Calculated properties

rhombohedral GeSi2C2 (#160) / rev-vdW-DF2 / formation energy: 0.26 eV/atom